{"compound": "tin tantalum selenide (SnTa3Se6)", "space_group": "P6_3/mcm, no. 193", "system": "119Sn Mössbauer spectrum", "method": "r²SCAN", "Sn IS vs. CaSnO3 or SnO2 [mm/s]": 3.79, "ΔE_Q(Sn) [mm/s]": -0.08, "EFG V_zz (Sn) [×10²¹ V/m²]": 0.93, "tin electric field gradient (EFG) asymmetry parameter": 0.00}